At the the RPA on formation and cohesion (on r2SCAN's orbitals) level, Hg2GaSn (space group I-42d) shows a cohesive energy by the RPA of 1.62 eV per atom.

According to r2SCAN+rVV10, BeCu₂SiTe₄ (space group Pmn2₁) has a bulk modulus of 62 GPa.

According to r2SCAN, the (130) surface of Sn3GeO8 (space group C2/c) has a surface energy of 1.5 J/m².

According to HSE06, Er₂OS₂ (space group P2₁/c) (remark: 4f levels left out) has a computed band gap of 3.6 eV.

At the r2SCAN level, the (110) surface of Ba2CaWO6 (space group Fm-3m) shows a surface energy of 1.1 J/m².

According to r2SCAN, a neutral missing Li atom in Ag₉Li₃Te₂ (space group P2₁/m) has a change of the net moment by a vacancy of 0.00 μB.

According to r2SCAN+U, ZrPt₂Ce₈O₂₀ (space group P1) has a density of 7.77 g/cm³ and an energy above competing phases of 45 meV/atom.

At the HSE06 level, ThOs2P2 (space group Pnma) shows a computed band gap of 0.6 eV.